{"formula": "trigonal ordered Sn0.5Ge0.5Se2", "sg": "P-3m1", "xc": "rVV10", "remark": "doubtful", "average DOS within approximately ±0.2 eV of the Fermi level [states/eV per atom]": 0.259}
{"formula": "rhombohedral ordered Sn0.6Si0.4", "sg": "R3m", "xc": "DFT-r2SCAN", "remark": "doubtful", "average DOS within approximately ±0.2 eV of the Fermi level [states/eV per atom]": 0.033}
{"formula": "orthorhombic TaW4Ru3", "sg": "Cmmm", "case": "on the lattice of TaW4Mo3", "xc": "DFT-PBE", "average DOS within approximately ±0.2 eV of the Fermi level [states/eV per atom]": 1.272}
{"formula": "tetragonal Fe2Ni", "sg": "I4/mmm", "case": "+1.6% biaxial strain in the (001) plane", "xc": "DFT-PBEsol", "average DOS within approximately ±0.2 eV of the Fermi level [states/eV per atom]": 0.844, "average Fermi velocity [10⁵ m/s]": 3.422, "spin polarization P close to the Fermi level [%]": -57.77, "largest single-site spin moment (m_max) [μB]": 2.632}
{"formula": "tetragonal Hf5C2N3", "sg": "I4/mmm", "case": "+2.4% uniaxial strain along [001]", "xc": "DFT-PBEsol", "average DOS within approximately ±0.2 eV of the Fermi level [states/eV per atom]": 0.242, "strain energy [meV atom⁻¹]": 10.92, "axial stress under uniaxial loading (tensile positive) [GPa]": 12.08}
{"formula": "trigonal PbGeCSe", "sg": "P3m1", "xc": "r²SCAN+rVV10", "average DOS within approximately ±0.2 eV of the Fermi level [states/eV per atom]": 0.351, "average Fermi velocity [10⁵ m/s]": 8.071}
{"formula": "W2Sn2STe7", "case": "2D sheet", "xc": "DFT (LDA)", "average DOS within approximately ±0.2 eV of the Fermi level [states/eV per atom]": 0.453}
{"formula": "trigonal InGaNAs", "sg": "P3m1", "xc": "DFT (LDA)", "average DOS within approximately ±0.2 eV of the Fermi level [states/eV per atom]": 0.343}
{"formula": "Ag2Ni3Sn2", "sg": "Cm", "case": "-4.5% biaxial strain in the (010) plane, other dimensions held", "xc": "DFT-PBE", "average DOS within approximately ±0.2 eV of the Fermi level [states/eV per atom]": 0.557}
{"formula": "hexagonal MoP", "case": "at 2.5 GPa", "xc": "DFT (LDA)", "average DOS within approximately ±0.2 eV of the Fermi level [states/eV per atom]": 0.365, "average Fermi velocity [10⁵ m/s]": 6.555}
{"formula": "trigonal In2AuSb3", "sg": "P-3m1", "case": "on the lattice of In2GaSb3", "xc": "DFT-r2SCAN", "average DOS within approximately ±0.2 eV of the Fermi level [states/eV per atom]": 0.524}
{"formula": "A15 V3Sn", "sg": "Pm-3n", "case": "+1.5% biaxial strain in the (001) plane", "xc": "DFT-r2SCAN", "average DOS within approximately ±0.2 eV of the Fermi level [states/eV per atom]": 1.255}
{"formula": "FeB-type TiSi", "sg": "Pnma", "case": "+2% uniaxial strain along [100]", "xc": "DFT-PBEsol", "average DOS within approximately ±0.2 eV of the Fermi level [states/eV per atom]": 0.330}
{"formula": "Ti5C2N3", "sg": "I4/mmm", "case": "+1% biaxial strain in the (110) plane, other dimensions held", "xc": "revTPSS", "average DOS within approximately ±0.2 eV of the Fermi level [states/eV per atom]": 0.336}
{"formula": "rhombohedral IrAgCd4Al2", "sg": "R3m", "xc": "DFT-r2SCAN", "average DOS within approximately ±0.2 eV of the Fermi level [states/eV per atom]": 0.348}
{"formula": "orthorhombic ordered Sn0.5Ge0.5", "sg": "Fmmm", "case": "+0.75% shear strain between [010] and [100]", "xc": "RPBE", "average DOS within approximately ±0.2 eV of the Fermi level [states/eV per atom]": 0.399}